We ran PBE on the (111) surface of Ta (space group Im-3m) (4.7 Å film) (remark: doubtful: it includes the strain energy of another functional's geometry) and found that its surface energy is 2.77 J/m². When Ta (Im-3m) is measured, the mean surface energy is 2.5 J/m² (at the melting point).
When the (10-11) Ni2Pt surface (space group No. 164) (t_film = 4.3 Å) is calculated with PBEsol, the surface energy is 2.41 J/m².
We ran rev-vdW-DF2 on the (101) α-Pt2Si surface (t_film = 9.8 Å) and found that its surface energy is 1.65 J/m².
We ran PET-OMat-S (machine-learned potential) on the (010) FeB-type HfSi surface (t_film = 3.8 Å) and found that its surface energy is 1.89 J/m².
When the (110) Fe2BaS3 surface (space group No. 63) (t_film = 20.3 Å) is calculated with r²SCAN (remark: doubtful: it includes the strain energy of another functional's geometry), the surface energy is 0.42 J/m².
When the (110) TaCrO4 surface (space group No. 109) (t_film = 7.0 Å) is calculated with PBEsol, the surface energy is 1.35 J/m².
We ran PBEsol on the (001) rock-salt BiY surface (t_film = 12.5 Å) and found that its surface energy is 0.57 J/m².
When the (110) bcc Mo surface (t_film = 20.1 Å) is calculated with PET-OMAD-S (machine-learned potential), the surface energy is 2.99 J/m². Measurements on Mo (Im-3m) find a mean surface energy of 1.96 J/m² (solid at melting point).